First-principles data

SrEu2Al2Ge4 (space group C2/m, No. 12) by r2SCAN meta-GGA → 4s orbital population per Ge atom (occupied states) 1.3, germanium 4s band centre (filled states only, Fermi level at zero) -8.67 eV, 4p orbital population per Ge atom (occupied states) 3.1, germanium 4p band centre (filled states only, Fermi level at zero) -2.70 eV
Sc6C2O3N (space group C2/m) by r2SCAN meta-GGA → width of the energy range where the principal components of Re ε differ in sign 0.00 eV, interband ε2 averaged over 800–2500 nm 0.18